## RuNiCu (space group Imm2), (010) surface, 9.0 Å film
PBEsol results
mean nearest-neighbour distance: 2.489 Å
height difference between the highest and lowest nuclei in the film: 7.278 Å
minimum nearest-neighbour distance: 2.458 Å